r2SCAN run on BaH2 in P63/mmc finished: bulk modulus = 34 GPa
r2SCAN run on Y3RuO6 in R-3, no. 148 finished: bulk modulus = 172 GPa
r²SCAN+rVV10 run on As16Te3 in R-3m, no. 166 finished: bulk modulus = 42 GPa
r2SCAN run on Sc6GeSe5 in C2/m finished: bulk modulus = 84 GPa
r²SCAN+rVV10 run on C6H6N4S2 in P21/c finished: bulk modulus = 19 GPa
r²SCAN+rVV10 run on La3AlTiSe7 in P63, no. 173 finished: bulk modulus = 52 GPa
r²SCAN+rVV10 run on AuAlS2 in Ibam, no. 72 finished: bulk modulus = 32 GPa
r2SCAN run on BaIrO3 in P63mc, no. 186 finished: bulk modulus = 68 GPa